LaZn4/AlN (000-1) metal-semiconductor junction / r2SCAN with HSE06 band edges (remark: this method failed its lab check) / electron barrier height 2.97 eV / hole barrier height 2.64 eV
film of crystalline Tc3Al on amorphous HfO2 / r2SCAN meta-GGA (remark: a learned potential made the glass; this method failed its lab check) / eWF 4.149 eV
Pmmn CuTe(001) on Fd-3m LaMg2(111) / r2SCAN+rVV10 / work of separation 1.66 J m⁻² / shortest interatomic distance across the interface 2.71 Å / ΔΦ (film relative to the substrate) 1.45 eV
Al on the shared Ge/Si sublattice at the interface of CoSi2(001) with Si0.5Ge0.5(001), sheet concentration of 1.62×10¹⁴ atoms/cm² / r2SCAN meta-GGA (remark: the contact is strongly strained; an idealized interface; this method failed its lab check) / substitutional impurity energy on the silicon site in the bulk region of CoSi2, referenced to the principal interface site 0.39 eV